Calculated properties

r2SCAN+rVV10 predicts that Bi3Se4Br in C2/m has a mean on site force constant (Bi) of 97 N/m, a mean on site force constant (Se) of 93 N/m and a mean on site force constant (Br) of 31 N/m.

r2SCAN meta-GGA gives Y2Cu2In in P4/mbm, #127 a mean on site force constant (Y) of 90 N/m, a mean on site force constant (Cu) of 68 N/m and a mean on site force constant (In) of 63 N/m.

r2SCAN meta-GGA gives stannite-type Cu2FeSnSe4 a mean on site force constant (Cu) of 63 N/m, a mean on site force constant (Fe) of 114 N/m, a mean on site force constant (Sn) of 163 N/m and a mean on site force constant (Se) of 126 N/m.

r2SCAN+U+rVV10 gives CsTiBr3 in C2/m, #12 a mean on site force constant (Cs) of 19 N/m, a mean on site force constant (Ti) of 115 N/m and a mean on site force constant (Br) of 57 N/m.

r2SCAN meta-GGA predicts that Hf2N2Se in P63/mmc has a mean on site force constant (Hf) of 295 N/m, a mean on site force constant (N) of 259 N/m and a mean on site force constant (Se) of 134 N/m.

r2SCAN+rVV10 gives K2MnP2S6 in P21/c, #14 a mean on site force constant (K) of 22 N/m, a mean on site force constant (Mn) of 69 N/m, a mean on site force constant (P) of 392 N/m and a mean on site force constant (S) of 144 N/m.

r2SCAN meta-GGA predicts that ordered MgSe0.2S0.8 in I4/mmm, #139 has a mean on site force constant (Mg) of 76 N/m, a mean on site force constant (Se) of 117 N/m and a mean on site force constant (S) of 100 N/m.

r2SCAN+rVV10 predicts that CdInBr3 in Pnma, #62 has a mean on site force constant (Cd) of 73 N/m, a mean on site force constant (In) of 17 N/m and a mean on site force constant (Br) of 49 N/m.

r2SCAN meta-GGA predicts that Na2Mg2RuH8 in Pbam has a mean on site force constant (Na) of 38 N/m, a mean on site force constant (Mg) of 103 N/m, a mean on site force constant (Ru) of 511 N/m and a mean on site force constant (H) of 77 N/m.

r2SCAN+rVV10 predicts that CaBi2O4 in C2/m has a mean on site force constant (Ca) of 141 N/m, a mean on site force constant (Bi) of 223 N/m and a mean on site force constant (O) of 138 N/m.

r2SCAN meta-GGA gives K3Zn2F7 in I4/mmm a mean on site force constant (K) of 44 N/m, a mean on site force constant (Zn) of 188 N/m and a mean on site force constant (F) of 82 N/m.

r2SCAN+U gives MgMn3O7 in R-3, #148 a mean on site force constant (Mg) of 173 N/m, a mean on site force constant (Mn) of 484 N/m and a mean on site force constant (O) of 252 N/m.